First-principles data

| crystal | space group | system | functional | surface energy per unit area [J/m^2] |
|---|---|---|---|---|
| SrZnRhSn2 | P4/nmm, #129 | (100) surface plane, 9.1 Å slab | MACE-MPA-0 (machine-learned potential) | 0.71 |